compound	system	theory	remark	result
Hf(NEtMe)4 adsorbed on Si(100)-(2×1), with one NH2 and one H on each dimer, and every NH2 on the same side of the row	molecular adsorption, coverage 0.42 nm⁻²	r2SCAN+rVV10	not checked against measurements	adsorption energy (negative if bound) -0.92 eV
reaction Ni(dmap)* → Ni(CH3N(CH3)CH2C(CH3)O)* + H* on Al/Ni-terminated NiAl(110)	dmap: 1-dimethylamino-2-propoxide	harmonic transition-state theory on RPBE//rev-vdW-DF2	the barrier may be too low, as DFT didn't follow the whole path	log10 of the forward rate constant in s⁻¹ (200 °C) 2.5; log10 of the forward rate constant in s⁻¹ (300 °C) 4.3; log10 of the forward rate constant in s⁻¹ (400 °C) 5.7; log10 of the backward rate constant in s⁻¹ (300 °C, per site at unit coverages) 9.2
the gas-phase dissociative ionization e⁻ + InHFCl → InHF⁺ + Cl + 2 e⁻	-	CCSD(T)//ωB97X-D3(BJ)	not checked against measurements	thermochemical threshold energy at 0 K 11.60 eV
low-density a-InGaZnO₄ (ρ = 5.24 g/cm³)	In atom (bonded to 6 O at 2.08 to 2.63 Å), defect-free, melt-quenched sample 1	r2SCAN with semicore states	such values missed their lab check, which had only other elements; a learned potential made the glass; the sign means little, as η is near 1	quadrupole coupling C_Q of ¹¹⁵In 220 MHz